Computed values

r²SCAN predicts that Si at the Σ11 (332)[1-10] symmetric tilt grain boundary in fcc Al (most stable interstitial site, one solute atom per 1.12 nm²) (remark: this method missed its lab check) has a segregation energy from a substitutional site in bulk Al (negative if bound) of -0.13 eV.